First-principles data

VHfSe2Te2 in Cm / LDA / spin polarisation near the Fermi level 71.33 % / largest spin moment on one atom 1.456 μB
Mo3Co3Ru2 in Pmm2 / GGA-PBEsol / spin polarisation near the Fermi level -8.95 % / largest spin moment on one atom 1.148 μB
Co7In in Fm-3m / N12-SX / spin polarisation near the Fermi level 37.44 % / largest spin moment on one atom 1.597 μB
CoIrLaO6 in P312, under an applied pressure of 4 GPa / GGA-PBEsol / spin polarisation near the Fermi level 8.05 % / largest spin moment on one atom 0.746 μB
Ni2Fe3Mn2 in I4mm, biaxial ε_∥ = -2%, (110) plane / r²SCAN (remark: doubtful) / spin polarisation near the Fermi level -9.81 % / largest spin moment on one atom 2.976 μB
Al2Co3Ti2 in R3m / r²SCAN (remark: doubtful: two programs disagree under PBEsol) / spin polarisation near the Fermi level -8.20 %
CuLaSb2O7Cl in P4/mmm, under an applied pressure of 12 GPa / r²SCAN / spin polarisation near the Fermi level -68.67 % / largest spin moment on one atom 0.686 μB
MnTiTe8 in P422 / mTASK (remark: doubtful) / spin polarisation near the Fermi level 22.63 %
AlFe2Hf in Pm-3m / GGA-PBEsol (remark: doubtful) / spin polarisation near the Fermi level -16.31 %
Sc5Co4Si in P4/mmm / mBEEF (remark: doubtful) / spin polarisation near the Fermi level 24.78 %
WMnP2 in P6_3/mmc / r2SCAN-L (remark: doubtful) / spin polarisation near the Fermi level -23.10 %
Co3Pd2Mn in C2/m / GGA-PBEsol / spin polarisation near the Fermi level -52.10 % / shear modulus (Hill average) 74.31 GPa / Young's modulus (Hill average) 196.9 GPa / largest spin moment on one atom 3.118 μB / Poisson's ratio (Hill average) 0.325 / longitudinal speed of sound in a polycrystal 5.359 km/s
Mn3TaZr2 in P4/mmm, -0.8% strain applied along the [001] axis / r²SCAN (remark: doubtful) / spin polarisation near the Fermi level -37.14 %
MnFeNi4Ga2 in P4/mmm / AM05 / spin polarisation near the Fermi level -53.99 % / largest spin moment on one atom 3.283 μB
Al6ZnMgEu2 in C222, biaxial ε_∥ = +3%, (100) plane / HSE / spin polarisation near the Fermi level -1.03 % / largest spin moment on one atom 6.991 μB / energy relative to the unstrained cell 15.59 meV/atom / mean in-plane stress, positive in tension 3.591 GPa
VRb2Br5 in I4mm, -2.4% strain applied along the [001] axis / r²SCAN / spin polarisation near the Fermi level 100 % / largest spin moment on one atom 1.969 μB / energy relative to the unstrained cell 0.573 meV/atom / uniaxial stress, positive in tension -0.199 GPa